PET-OMAD-S+D3(BJ) (machine-learned potential) gives As₂SeTe₂ (space group R3m) a lowest q = 0 optical phonon frequency ν_opt (minus sign if imaginary) of 67.48 cm^-1.

PET-MAD-S 1.6+D3(BJ) (machine-learned potential) predicts that In₃As₂P (space group P3m1) has a bulk modulus of 61 GPa.

GGA-PBE gives AlGaIn₄P₆ (space group Cm) (ε_[100] = -1.5%, uniaxial) an orientationally averaged effective hole mass (harmonic average) of 0.161 mₑ, a strain energy Es of 1.151 meV per atom and a uniaxial stress (+ tensile, − compressive) of -1.000 GPa.

GGA-PBE predicts that Al₆GaP₇ (space group I4̄m2) has a theoretical direct gap Eg,dir of 1.620 eV.

GGA-PBEsol gives Ti₂Si₃C₅ (space group R3m) a density of 3.523 g/cm³, a ⟨dNN⟩ of 1.924 Å, a unit-cell parameter a of 3.154 Å, a lattice constant c of 39.39 Å and an average distance from the Ti site to its 4 nearest neighbors of 1.995 Å.

revTPSS gives a sheet of WMoO6 (+0.5% uniaxial strain along a shortest lattice vector) (remark: doubtful) an E_vac − E_VBM of 8.1 eV.

GGA-PBE predicts that Ni₃Pt₃Mn₂ (space group P6₃/mmc) has a volume per atom of 13 Å³/atom.

WC gives zinc-blende InP (uniaxial [111] strain of +2%, laterally clamped) a CBM effective mass of 0.03 mₑ. When unstrained InP (F-43m) is measured, the electron mass is 0.079 m_e (interband magnetooptic transitions).

PBE+D3(BJ) gives MoSSe (space group Cm) ((100) in-plane biaxial strain of -2.4%) a longest Mo–X distance (X = first-shell neighbor) of 2.516 Å and an out-of-plane strain ε⊥ for the (100) orientation of 0.942 %.

PET-OMat-S (machine-learned potential) predicts that ordered In₀.₅Ga₀.₅P₀.₅As₀.₅ (space group Pmm2) has a volume per atom of 25 Å³/atom.

GW (G₀W₀@PBE) gives tetragonal TiPbO₃ (space group P4mm) (ε_[110] = -1.5%, uniaxial) a theoretical band gap Eg of 3.8 eV.

r2SCAN+rVV10 gives TiS₂ (space group P3̄m1) ((0001) in-plane biaxial strain of +1.2%) a lowest q = 0 optical phonon frequency ν_opt (minus sign if imaginary) of 140.7 cm^-1.

GGA-PBEsol gives Zr₃Hf₂CN₄ (space group R3̄m) a density of electronic states g(E) within roughly 0.2 eV on either side of the Fermi level of 0.294 states/eV per atom.

LDA predicts that WAg₄O₄ (space group I4/mmm) has a volume per atom of 13 Å³/atom.

GGA-PBEsol gives PbLiI₃ (space group Pm3̄m) a theoretical direct gap Eg,dir of 1.143 eV.

GGA-PBEsol gives Pb₂Si₄CGe₅ (space group P3m1) a density of electronic states g(E) within roughly 0.4 eV on either side of the Fermi level of 0.378 states/eV per atom.

LDA gives Pt₈CoFe₃ (space group P2/m) (remark: not the ground state) a volume per atom of 14 Å³/atom.

GGA-PBE gives Mg4SeTe3 (space group P-4m2) (+1.5% biaxial strain in the (100) plane) a theoretical band gap Eg of 2.1 eV.

GGA-PBE predicts that Li2NbAsO6 (space group R-3) has an elastic stiffness c13 of 95.90 GPa, an elastic stiffness c33 of 303.0 GPa, an elastic stiffness c44 of 130.5 GPa, an isotropic Poisson ratio (VRH) of 0.201, a polycrystalline longitudinal sound velocity of 8.183 km s⁻¹ and a polycrystalline transverse sound velocity of 5.006 km s⁻¹.

GGA-PBEsol gives LiInPb2O6 (space group Pmm2) an E_f of -1.1 eV atom⁻¹.

PET-OMAD-S+D3(BJ) (machine-learned potential) gives ordered AgGa₀.₅Al₀.₅O₂ (space group C2/m) (at p = 20 GPa) a volume per atom of 10 Å³/atom.

r2SCAN+rVV10 predicts that willemite-II Si3N4 (space group I-43d) (+1% biaxial strain in the (001) plane) has a CBM effective mass of 0.56 mₑ. Experiment gives Si3N4 (amorphous) an electron mass of 0.5 m_e (film, approximate value).

PET-OMat-S (machine-learned potential) predicts that In2PSb (space group P-4m2) has a lowest q = 0 optical phonon frequency ν_opt (minus sign if imaginary) of 51.24 cm^-1.

SevenNet-0 (machine-learned potential) gives hexagonal ZnSe a bulk modulus of 58 GPa. As measured, ZnSe (F-43m) has a bulk modulus of 64 GPa.

PET-OMAD-S (machine-learned potential) gives AlTa (space group P4/mmm) an E_f of -0.2 eV atom⁻¹. Measurements on AlTa (phase not stated) find a formation enthalpy of -19.2 kcal/mol (298 K).

GGA-PBE predicts that Co₅IrMoTa (space group Amm2) has a longest Ir–X distance (X = first-shell neighbor) of 2.724 Å.

HSE predicts that GaIn₂N₃ (space group Imm2) has a theoretical band gap Eg of 1.1 eV.

r²SCAN predicts that CsO3Cl (space group Pnma) (+1.2% biaxial strain in the (001) plane) (remark: doubtful) has a CBM effective mass of 2.19 mₑ.

PBE+D3(BJ) predicts that HgSnMg₂O₄ (space group R3m) (fixed Mg₂GeHgO₄ cell) has a density of electronic states g(E) within roughly 0.2 eV on either side of the Fermi level of 0.177 states/eV per atom.

GGA-PBE gives ScLiF₄ (space group R3̄m) a volume per atom of 11 Å³/atom.

GW (G₀W₀@PBE) predicts that ordered Rb₀.₅Li₀.₅TaO₃ (space group Pmm2) has a theoretical direct gap Eg,dir of 3.638 eV.

GGA-PBEsol predicts that Sn2STe (space group P4/mmm) (at 1 GPa) has a volume per atom of 28 Å³/atom.